fluorinated α-Al2O3(0001) with 15.3 μ-F per nm², after adsorbing 5.8 HF/nm², reaction HF(g) → HF(surface, split or whole), periodic surface cell, 1.37 nm² in area by r²SCAN+rVV10 (remark: not checked against measurements; a rebuilt layer, which a real surface needn't reach) => average reaction energy from zero to this coverage -0.82 eV, ΔEr averaged over the coverage interval starting at 4.4 nm⁻² and ending at this coverage -0.85 eV
initially adsorbate-free p(2×2) buckled-dimer Si0.5Ge0.5(100), bearing 4.9 adsorbed H atoms per nm², reaction 1/2 H2(g) → H(surface), periodic surface cell, 1.23 nm² in area by HSE06//r²SCAN+rVV10 (remark: r2SCAN+rVV10 missed its lab check on metals; one random arrangement of the alloy) => average reaction energy from zero to this coverage -0.83 eV, ΔEr averaged over the coverage interval starting at 3.3 nm⁻² and ending at this coverage -0.86 eV
initially bare Si(111), with adatoms and rest atoms (2×2), after adsorbing 5.2 F per nm², reaction 1/2 F2(g) → F(surface), 1.53 nm² cell by r²SCAN+rVV10 (remark: this method missed its lab check on metals; a rebuilt layer, which a real surface needn't reach) => average reaction energy from zero to this coverage -4.78 eV, ΔEr averaged over the coverage interval starting at 3.9 nm⁻² and ending at this coverage -4.60 eV
(010)-oriented α-phase MoO3 (initially adsorbate-free) with 2 Cl substituted per O removed, at 5.4 O removed per nm², reaction O(surface) + 2 HCl(g) → 2 Cl(surface) + H2O(g), periodic surface cell, 1.29 nm² in area by RPBE//r²SCAN+rVV10 (remark: not checked against measurements; a rebuilt layer, which a real surface needn't reach; the slab may be too thin) => average reaction energy from zero to this coverage -0.02 eV, ΔEr averaged over the coverage interval starting at 3.1 nm⁻² and ending at this coverage -0.09 eV
GaN(10-10) surface carrying 4.1 adsorbed hydrogen atoms per nm², with no adsorbates beforehand, reaction H(g) → H(surface), periodic surface cell, 0.99 nm² in area by rev-vdW-DF2//r²SCAN+rVV10 (remark: not checked against measurements) => average reaction energy from zero to this coverage -3.35 eV
tetragonal SrTiO3(001), SrO-ended, hydroxylated and restructured, bearing OH bridged between two Sr as well as lattice OH, with 5.0 HF nm⁻² adsorbed, reaction HF(g) → HF(surface, split or whole), periodic surface cell, 1.21 nm² in area by RPBE//r²SCAN+rVV10 (remark: not checked against measurements; a rebuilt layer, which a real surface needn't reach) => average reaction energy from zero to this coverage -1.23 eV, ΔEr averaged over the coverage interval starting at 3.3 nm⁻² and ending at this coverage -1.20 eV
restructured C54 TiSi2(001) with 7.7 S nm⁻² adsorbed on the initially bare surface, reaction S(g) → S(surface), periodic surface cell, 1.57 nm² in area by RPBE//r²SCAN+rVV10 (remark: not checked against measurements; a rebuilt layer, which a real surface needn't reach) => average reaction energy from zero to this coverage -4.32 eV
4H-SiC(000-1), with one H on each top C atom, after adsorbing 1.0 O per nm², reaction H2O(g) → O(surface) + H2(g), 0.98 nm² cell by r²SCAN+rVV10 (remark: this method missed its lab check on metals; a rebuilt layer, which a real surface needn't reach; on the hexagonally stacked one of this polytype's two terraces) => average reaction energy from zero to this coverage 0.68 eV